DFT results

an isolated neutral Br–Ru atom pair (lowest-energy electronic solution found, head-on encounter, energy as E_CM) was studied in scalar-relativistic Hartree-Fock (remark: not checked against measurements), where its turning-point distance for a collision energy of 1000 eV equals 0.640 Å and its turning-point distance for a collision energy of 3000 eV equals 0.4611 Å.

Interstitial iron (Feᵢ) in 4H-carborundum (space group P6₃mc) (4H polytype, charge -1, spin 1/2, about C1 symmetry, nucleus: Si with 4 C at 1.78 to 1.90 Å, 3.8 Å from the atom with the most spin) was studied in PBEsol on HSE06 geometries, where its net spin within the atom's Voronoi cell equals 0.005 electrons.

Within r²SCAN, interstitial F at the (011) twin boundary of C54-TiSi₂ (solute density 3.53 per nm², axis labels chosen so that a < b < c) is found to have a nearest-neighbour F–Si spacing (minimum) of 1.82 Å, a nearest-neighbour F–Ti spacing (minimum) of 2.04 Å, a Bader partial charge on the F solute of -0.95 e and a segregation-induced normal expansion of the grain boundary, relative to the undecorated boundary of 0.19 Å.

the gas-phase ion-pair formation e⁻ + SnCl4(PH3) → SnCl3(PH3)⁺ + Cl⁻ + e⁻ was studied in PBE0-D3(BJ)//ωB97X-D3(BJ) (remark: not checked against measurements), where its thermochemical reaction threshold ΔE(0 K) equals 6.82 eV.

A surface Ru atom (bonded to 6 Al and 4 Ru, and to O of the adsorbate; level with the adsorbate-free surface's top heavy atom; one of 2 alike) beside intact adsorbed OH on pristine RuAl(110) (surface concentration Γ = 1.00 nm⁻²) was studied in r2SCAN on r2SCAN+rVV10 geometries, where its net Bader charge of the ruthenium atom in the ground state equals -1.42 e and its Bader charge of Ru with the core hole (hole charge included) equals -1.30 e.

The reaction SiHCl3(g) → SiHCl2* + Cl* (dissociative adsorption) at the two atoms of one dimer (bare Ge and bare Ge) on otherwise H-passivated Si(001)-2×1 surface (lateral cell area of 2.36 nm²) was studied in r2SCAN+rVV10 (remark: not checked against measurements), where its E_ads before reaction (negative = bound) equals -0.40 eV and its product energy referenced to the separated reactants equals -1.71 eV.

Within transition-state theory on HSE06-D3(BJ)//r2SCAN+rVV10, MoO2Cl2 adsorbed on a full inhibitor layer of ethanol (bound by EtOH + OH* → C2H5O* + H2O; 3.4 per nm²), less one molecule per cell, on amorphous WO₃ slab with a surface OH density of 4.1 per nm², modeling the native oxide on tungsten (10 Pa gas pressure, 1.46 nm² cell) (remark: not checked against measurements; one patch of a glass that a learned potential made; with estimated vibrations) is found to have a common logarithm of the fraction of sites occupied by the intact molecule at equilibrium at 400 °C, disregarding reactions of -7.6.

the reaction Al(C2H5)F2* → AlF2* + C2H5* on Al/Co-terminated CoAl(110) was studied in harmonic transition-state theory on rev-vdW-DF2 (remark: this method missed its lab check on barriers; an earlier saddle may be higher; no saddle was found on the path), where its log10(k_1/s⁻¹), forward step, T = 200 °C equals 11.5, its log10(k_1/s⁻¹), forward step, T = 300 °C equals 11.8, its log10(k_1/s⁻¹), forward step, T = 400 °C equals 12.0, its log10 of the reverse rate constant in s⁻¹ at 300 °C, per site at unit coverages equals 9.1 and its log₁₀ of the surface reaction probability per collision from the gas phase at 300 °C equals 0.0.

Within r²SCAN, tetragonal-phase ZrO₂ (P42/nmc) with substitutional nitrogen on 3.12% of the anion sublattice and 1.56% of oxygen sites left empty as compensating vacancies (lattice-matched to the (111) plane of the polar phase at -2% biaxial strain, in its own lowest-energy orientation, Zr₃₂O₆₁N₂ supercell) (remark: not checked against measurements; the tetragonal cell is distorted, and is tetragonal only on average) is found to have a short lattice constant of the pseudocubic cell of 5.093 Å, a b_pc (a_pc ≤ b_pc ≤ c_pc) of 5.093 Å and a maximum pseudocubic lattice parameter of 5.202 Å.

Within HSE, a chromium substitutional on yttrium (Cr_Y) in Al3 N4 Y1 (space group Cm) (alloy with an ordered atomic arrangement) is found to have a minimum Cr–N interatomic distance in charge state -1 of 2.05 Å and a displacement of Cr from the lattice site in charge state -1 of 0.09 Å.

Within PBE0-D3(BJ)/SMD//B3LYP-D4, H₃O⁺-assisted Si–O bond cleavage by HF in the low-k organosilicate cluster model Si(CH₃)(OH)₂-OSiH₃ in aqueous solution (microsolvated by 3 additional H2O, c(preassociated etchant) = 1 mol/L, associative path) (remark: this method missed its lab check) is found to have a ΔG of the reactant complex vs. separated reactants (25 °C) of 21.5 kJ mol⁻¹, a free energy of TS1 with respect to the isolated reactants at 25 °C (Si–F formation with 3 H transfers) of 65.0 kJ mol⁻¹, a ΔG of the first intermediate (adduct) vs. separated reactants at 25 °C of 29.4 kJ mol⁻¹, a free energy of the hydrogen-transfer transition state TS2 with respect to the isolated reactants at 25 °C of 53.5 kJ mol⁻¹, a relative free energy at 25 °C of the adduct formed as the second intermediate, with the sum of the isolated reactants set to zero of 52.9 kJ mol⁻¹ and a G(product complex) − G(separated reactants) at 25 °C of 5.6 kJ mol⁻¹.

polar orthorhombic (Pca21) HfO2 with Zr on 25% of the cation sites (stress-free, one quasi-random Hf24Zr8O64 cell, uniform polarization reversal with the polar and spacer layers swapping roles) was studied in r2SCAN+rVV10 (remark: not checked against measurements; another path to the same state is lower), where its polarization reversal barrier equals 95.2 meV per formula unit.

Within PBE0-D3(BJ)//ωB97X-D3(BJ), the gas-phase dissociative electron attachment e⁻ + AlCl2(Me-amd) → AlCl(Me-amd) + Cl⁻ (Me-amd: N,N'-dimethylacetamidinato) (remark: not checked against measurements) is found to have a thermochemical reaction threshold ΔE(0 K) of 1.70 eV.

The reaction Zn (adatom) + Al (top layer) → Zn (top layer) + Al (adatom) (an adatom's exchange into the top layer) on clean AlN(11-20) (1.07 nm² cell) was studied in RPBE//r2SCAN+rVV10 (remark: not checked against measurements), where its E_a equals 2.69 eV and its E_b,rev from an intermediate state equals 0.38 eV.

Within r²SCAN, an In atom (bonded to 5 O; 3.64 Å from the defect) at an O vacancy holding one H (charge -1; as H on metal; the missing O was bonded to 3 In and 1 Ga; nearest metals In at 2.1 Å, Ga at 2.2 Å, In at 2.5 Å, In at 2.7 Å and In at 3.7 Å) in amorphous InGaO_x (In/Ga = 3/1) (remark: such values missed their lab check, which had only other elements; a learned potential made the glass; it may ionize in a larger cell; metals trap two of the electrons, and in HSE06 such forms are almost never as stable as charge +1) is found to have a ¹¹⁵In quadrupole coupling C_Q (eQV_zz/h) of 266 MHz and an asymmetry η_Q of the quadrupole coupling tensor of 0.28.

Within transition-state theory on r2SCAN+rVV10, MoO2Cl2 adsorbed on a full inhibitor layer of (dimethylamino)trimethylsilane (bound by SiMe3(NMe2) → SiC3H9* + C2H6N*; 0.8 per nm²) on bare amorphous HfO₂ substrate (10 Pa gas pressure, 1.19 nm² cell) (remark: not checked against measurements; one patch of a glass that a learned potential made; with estimated vibrations) is found to have a common logarithm of the fraction of sites occupied by the intact molecule at equilibrium at 400 °C, disregarding reactions of -1.9.

Within GGA-PBEsol, wurtzite GaN with 8.33% Sc on the cation sublattice ((0001) film, -2% biaxial strain, one Ga₄₄Sc₄N₄₈ SQS) (remark: the same calculation in r2SCAN+rVV10 missed its lab check) is found to have an optical dielectric constant normal to the c-axis of 5.82 and a high-frequency dielectric constant parallel to the c axis of 6.14.

an isolated pair of neutral Na and Cl atoms (lowest electronic state found, relative to the separate atoms) was studied in scalar-relativistic MP2 (remark: not checked against measurements), where its interaction energy ΔE_int at 1.5 Å equals 5.249 eV, its interaction energy ΔE_int at 1.6 Å equals 2.037 eV, its interaction energy ΔE_int at 1.8 Å equals -1.787 eV and its interaction energy ΔE_int at 2 Å equals -3.488 eV.

Within r2SCAN+rVV10, the reaction 2 Sb (top layer) → Sb2(g) + a dimer vacancy (desorption of a group V dimer) at the two atoms of one dimer (bare Sb and bare Sb) on clean Ge(001)-2×1, with its top layer of Sb (2.56 nm² cell) (remark: not checked against measurements; for the first to leave a perfect terrace; no saddle was found) is found to have an E_a of 5.18 eV.

Within ωB97M-V//ωB97X-D3(BJ), SnO⁻ formation by electron attachment to gas-phase SnOBr with loss of a neutral bromine atom (remark: not checked against measurements) is found to have a thermochemical reaction threshold ΔE(0 K) of 0.75 eV.

An In atom (neighbours O at 2.08, 2.13, 2.14, 2.16 and 2.62 Å; nearest metal Zn at 3.02 Å; 2.49 Å from the defect) at interstitial H (charge +1; as a hydroxyl; nearest metals Zn at 2.3 Å, Zn at 2.4 Å, Zn at 2.4 Å, In at 2.5 Å and Zn at 2.6 Å) in amorphous indium gallium zinc oxide with an atomic ratio of In:Ga:Zn = 1:1:4 was studied in HSE06 ΔSCF on r2SCAN geometries (remark: not checked against measurements; a learned potential made the glass; includes a lasting rearrangement of the glass; without the cell's charged background, about 0.2 eV higher per unit of positive charge), where its ΔE_B(In 3d) with respect to the pristine-film In average equals 0.76 eV.

Within r2SCAN+rVV10, zinc blende ZnO with Li on 4.17% of the cation sites and Ga on 4.17% of the cation sites (stress-free, one quasi-random Zn44Li2Ga2O48 cell) is found to have an average Bader charge per Zn atom of 1.28 e, an average Bader charge per Ga atom of 1.90 e, an average Bader charge per Li atom of 0.89 e and an average Bader charge per O atom of -1.29 e.

the gas-phase reaction YCp2(NH2) → YCp2 + NH2 was studied in a collision-limit estimate on PBE0-D3(BJ) (remark: not checked against measurements), where its upper bound on log10(k∞/s⁻¹) at 200 °C equals -26.3, its upper bound on log10(k∞/s⁻¹) at 300 °C equals -18.5 and its upper bound on log10(k∞/s⁻¹) at 400 °C equals -13.0.

Within PBEsol on r2SCAN+rVV10 geometries, a shorted capacitor of wurtzite GaN (0001) between W(110) electrodes (8 cation planes thick, bcc W strained to fit the film, single domain) (remark: the same calculation in r2SCAN+rVV10 missed its lab check; an interface reacted; a band edge is near the Fermi level in r2SCAN+rVV10, so carriers may spill into the film; includes any change in the interface's bonding) is found to have a change in the interfacial barrier E_C − E_F on ferroelectric switching (P away from minus toward the electrode) of -0.98 eV.

Within harmonic transition-state theory on r2SCAN+rVV10//rev-vdW-DF2, the reaction Ru(EtCp)2* → Ru(EtCp)* + (EtCp)* on Ru(10-11) (remark: the same calculation in rev-vdW-DF2 missed its lab check on barriers; the saddle is mainly another motion than the bond's breaking) is found to have a log10(k_1/s⁻¹), forward step, T = 200 °C of -1.0, a log10(k_1/s⁻¹), forward step, T = 300 °C of 1.5, a log10(k_1/s⁻¹), forward step, T = 400 °C of 3.3, a log10 of the reverse rate constant in s⁻¹ at 300 °C, per site at unit coverages of -26.6 and a log₁₀ of the surface reaction probability per collision from the gas phase at 300 °C of 0.0.

Within r²SCAN, a Ga atom (bonded to 4 O; 3.09 Å from the defect) at interstitial H (charge -1; as a hydroxyl; nearest metals In at 2.6 Å, In at 2.6 Å, Ga at 2.7 Å, Zn at 2.8 Å and In at 3.1 Å) in amorphous In-Ga-Zn oxide (In:Ga:Zn = 3:1:2) (remark: not checked against measurements; a learned potential made the glass; it may ionize in a larger cell; metals trap two of the electrons, and in HSE06 such forms are almost never as stable as charge +1; without the cell's charged background, about 0.2 eV higher per unit of positive charge; with the core hole its sign may differ) is found to have an initial-state Ga 1s core-level shift (CLS) from the mean Ga binding energy in the defect-free film of -0.10 eV and an initial-state gallium 1s core-electron binding energy minus that of the same atom without the defect of -0.13 eV.

hcp caesium (at the r2SCAN equilibrium geometry) was studied in r2SCAN with spin–orbit coupling, where its ρλ along the a axis at constant λ equals 32.0 ×10⁻¹⁶ Ω m², its ρλ along the c axis at constant λ equals 31.8 ×10⁻¹⁶ Ω m² and its constant-mean-free-path ρλ (harmonic mean over the three principal axes) equals 31.9 ×10⁻¹⁶ Ω m².

Within HSE06 on r2SCAN geometries, an O atom (bonded to 3 In at 2.10 to 2.13 Å) in non-crystalline In₂O₃ (defect-free, melt-quenched sample 4) (remark: such values missed their lab check; a learned potential made the glass) is found to have an oxygen-17 quadrupolar coupling C_Q of 5.15 MHz.

Within r2SCAN on r2SCAN+rVV10 geometries, an unsupported (101) slab of rutile SnO₂ (space group P42/mnm) containing 6 cation layers (NH-for-O exchange at a coverage of 1 per 27 Å² on each surface) (remark: not checked against measurements) is found to have a γ_surf (mean of both faces, relative to the crystal and free NH3 and H2O at 0 K) of 2.00 J m⁻², an energy relative to the bulk rutile (P42/mnm) phase and free NH3 and H2O at 0 K of 566.4 meV per cation and a total-energy change per substitution of NH for O on the bare film, with uptake of NH₃ and release of H₂O (negative when energetically favoured) of 0.475 eV.

a parallel bilayer of Bi2Se3 on InSe sliding from AbbA BcAbC to AbbA CaBcA stacking (stacking listed bottom to top, anions in uppercase, layers strained to a common in-plane lattice constant) was studied in HSE06-D3(BJ) on r2SCAN+rVV10 geometries (remark: not checked against measurements; rough at this method's coarser settings), where its change in the vacuum-to-vacuum electric potential difference, top minus bottom equals -2.2 mV and its switchable 2D polarisation (half the magnitude of the change in vertical dipole per unit area) equals 0.010 pC/m.

Within HSE06 on r2SCAN geometries, an O atom (bonded to 2 In and 1 Ga; 2.93 Å from the defect) at interstitial H (charge -1; as H on metal; nearest metals In at 1.9 Å, Ga at 2.4 Å, In at 2.6 Å, Ga at 2.9 Å and In at 3.0 Å) in amorphous InGaO_x (In/Ga = 2/1) (remark: such values missed their lab check; a learned potential made the glass; usually not the lowest form at this charge) is found to have an oxygen-17 quadrupolar coupling C_Q of 6.33 MHz.

Within DD-RSH-CAM, an aluminum substitutional on hafnium (Al_Hf) in hafnium zirconate (HfZrO₄) (space group P1̄) (alloy with an ordered atomic arrangement) (remark: this method missed its lab check) is found to have a highest stable charge state of 1 e and a minimum stable charge state of -1 e.